Simulation summary

## Co/Zn(0001) (single adatom, B step, triangular microfacet)
transition-state theory on RPBE results
remark: the same calculation in r2SCAN+rVV10 missed its lab check on barriers; the adatom is metastable, as it's lower once it enters or rearranges the surface; the prefactor is assumed, and may be tenfold off; only a scale, as the barrier is under 3 kT
per-path rate constant for hopping along the foot of the step at 25 °C: 5.5e+12 s⁻¹
per-path rate constant for hopping along the foot of the step at 100 °C: 7.1e+12 s⁻¹
per-path rate constant for hopping along the foot of the step at 250 °C: 1e+13 s⁻¹
per-path rate constant for hopping along the foot of the step at 400 °C: 1.3e+13 s⁻¹

## one Sn adatom at the A step of Ru(0001), the step with a square microfacet
transition-state theory on PBEsol results
remark: the same calculation in r2SCAN+rVV10 missed its lab check on barriers
per-path rate constant for hopping along the foot of the step at 25 °C: 6300 s⁻¹
per-path rate constant for hopping along the foot of the step at 100 °C: 350000 s⁻¹
per-path rate constant for hopping along the foot of the step at 250 °C: 3.3e+07 s⁻¹
per-path rate constant for hopping along the foot of the step at 400 °C: 4.2e+08 s⁻¹

## a single Mn adatom at a B step (with a triangular microfacet) of Pd(111)
transition-state theory on r2SCAN+rVV10 with PBEsol's prefactor results
remark: this method missed its lab check on barriers; the slab's magnetism may be an artefact
per-path rate constant for hopping along the foot of the step at 25 °C: 1.9e+07 s⁻¹
per-path rate constant for hopping along the foot of the step at 100 °C: 2e+08 s⁻¹
per-path rate constant for hopping along the foot of the step at 250 °C: 2.9e+09 s⁻¹
per-path rate constant for hopping along the foot of the step at 400 °C: 1.3e+10 s⁻¹

## a single Ni adatom at a close-packed step of V(110)
transition-state theory on r2SCAN+rVV10 with PBEsol's prefactor results
remark: this method missed its lab check on barriers; the adatom is metastable, as it's lower once it enters or rearranges the surface
per-path rate constant for hopping along the foot of the step at 25 °C: 2.2e+06 s⁻¹
per-path rate constant for hopping along the foot of the step at 100 °C: 3.6e+07 s⁻¹
per-path rate constant for hopping along the foot of the step at 250 °C: 9e+08 s⁻¹
per-path rate constant for hopping along the foot of the step at 400 °C: 5.3e+09 s⁻¹

## one Ir adatom at the A step of Os(0001), the step with a square microfacet
transition-state theory on r2SCAN+rVV10 results
remark: this method missed its lab check on barriers
per-path rate constant for hopping along the foot of the step at 25 °C: 2.2e-13 s⁻¹
per-path rate constant for hopping along the foot of the step at 100 °C: 2.8e-08 s⁻¹
per-path rate constant for hopping along the foot of the step at 250 °C: 0.018 s⁻¹
per-path rate constant for hopping along the foot of the step at 400 °C: 30 s⁻¹

## Bi/Ir(111) (single adatom, B step, triangular microfacet)
transition-state theory on RPBE with r2SCAN+rVV10's prefactor results
remark: the same calculation in r2SCAN+rVV10 missed its lab check on barriers
per-path rate constant for hopping along the foot of the step at 25 °C: 1000 s⁻¹
per-path rate constant for hopping along the foot of the step at 100 °C: 68000 s⁻¹
per-path rate constant for hopping along the foot of the step at 250 °C: 7.9e+06 s⁻¹
per-path rate constant for hopping along the foot of the step at 400 °C: 1.1e+08 s⁻¹

## a single W adatom at a B step (with a triangular microfacet) of Mg(0001)
transition-state theory on r2SCAN+rVV10 results
remark: this method missed its lab check on barriers; the search for paths was incomplete; the adatom is metastable, as it's lower once it enters or rearranges the surface; a saddle lies slightly off the traced path; functionals disagree on its spin; the prefactor is assumed, and may be tenfold off; only a scale, as the barrier is under 3 kT
per-path rate constant for hopping along the foot of the step at 400 °C: 8.4e+10 s⁻¹

## a single Sn adatom at an A step (with a square microfacet) of Cu(111)
transition-state theory on PBEsol with r2SCAN+rVV10's prefactor results
remark: the same calculation in r2SCAN+rVV10 missed its lab check on barriers
per-path rate constant for hopping along the foot of the step at 25 °C: 2.3e+08 s⁻¹
per-path rate constant for hopping along the foot of the step at 100 °C: 1.4e+09 s⁻¹
per-path rate constant for hopping along the foot of the step at 250 °C: 1.1e+10 s⁻¹
per-path rate constant for hopping along the foot of the step at 400 °C: 3.6e+10 s⁻¹